DFT results

When gaseous NbCl5(NH2Me) is calculated with PBE0-D3(BJ), the shortest Nb-Cl distance, centre to ligand is 2.266 angstrom, the longest center-to-ligand Nb-Cl distance is 2.338 angstrom, the coordination bond length Nb-N, central atom to ligand is 2.347 angstrom, the IAO atomic charge at the Nb center is 1.31 e and the net Bader charge on the Nb center is 2.50 e.